First-principles data

We ran r2SCAN on a 2D sheet of HfTaSSe3 [Pm, #6] (2-layer slab) and found that its computed bandgap energy is 0.00 eV.
We ran r2SCAN on the (10-10) surface of Sc6RuGa2 [P-62m] (19.8 Å film) and found that its mean nearest-neighbour (NN) spacing is 2.780 Å, its film thickness (nucleus to nucleus) is 18.13 Å and its minimum distance between any two atoms is 2.596 Å.
When a (100) slab of Cu2InAlTe4 [I-4, #82] (6.1 Å thick) is calculated with r2SCAN, the γ_surf is 0.55 J/m2.
When a (100) slab of CaNbIr2Al [I-4m2, #119] (8.3 Å thick) is calculated with PBEsol, the average DOS within approximately ±0.2 eV of the Fermi level is 0.784 states/eV per atom.
We ran PBEsol+DMFT on a (001) slab of MnAlSi [P4/nmm, #129] (11.4 Å thick) and found that its largest screened d-shell local moment in the paramagnetic phase is 1.525 μB, its instantaneous d-shell moment (maximum over sites) is 2.346 μB and its effective mass enhancement is 3.206.
We ran BEEF-vdW on a (001) slab of ScGe2 (scandium digermanide) [Cmcm, #63] (3.8 Å thick) and found that its vacuum work function is 4.00 eV.
We ran r2SCAN+rVV10 on Pt_Ir in Ti2CrIr [P4/mmm, #123] (1/8 substitution) (remark: doubtful: the cells may be in different spin or electronic states, so their differences needn't come from the stated change) and found that its average DOS within approximately ±0.4 eV of the Fermi level is 0.599 states/eV per atom and its net μ_spin per cell is 6.38 μB.
We ran LDA on a (100) slab of InAlN2 [Pna21, #33] (8.6 Å thick) and found that its valence band maximum below the vacuum level is 5.62 eV.
When a (110) slab of SrCaPtAu [F-43m, #216] (10.2 Å thick) is calculated with HSE06 (remark: doubtful), the average DOS within approximately ±0.2 eV of the Fermi level is 0.323 states/eV per atom.
We ran r2SCAN on Ni6SiGe [Fm-3m, #225] and found that its average DOS within approximately ±0.4 eV of the Fermi level is 0.626 states/eV per atom, its Voigt–Reuss–Hill shear modulus is 107.1 GPa, its Young's modulus (Voigt–Reuss–Hill average) is 277.2 GPa, its enthalpy of mixing ΔH_mix from the Pm-3m end members Ni3Si and Ni3Ge is 5.963 meV per atom, its Poisson's ratio from the Hill-averaged bulk and shear moduli is 0.295 and its vL (polycrystal) is 6.479 km s⁻¹.
We ran PBEsol on Nb2CrW2 [C2/m, #12] and found that its average volume per atom is 15.6 Å³/atom.
We ran HSE06 on MgNi2In4 [R-3m] (remark: doubtful: it includes the strain energy of another functional's geometry) and found that its ΔEf is -0.14 eV/atom.
We ran HSE12 on In6HgTe4 [P-1, #2] and found that its computed bandgap energy is 0.00 eV.
When a (101) slab of MoNi4 [I4/m, #87] (11.9 Å thick) is calculated with WC, the average DOS within approximately ±0.2 eV of the Fermi level is 1.033 states/eV per atom.
When a (001) slab of Mg2GaAl2 [P2/m, #10] (20.7 Å thick) is calculated with HSE06, the average DOS within approximately ±0.2 eV of the Fermi level is 0.345 states/eV per atom.
When a (010) slab of Cs2OsO2F4 [C2/m, #12] (12.6 Å thick) is calculated with HSE06, the CBM depth below vacuum is 3.32 eV.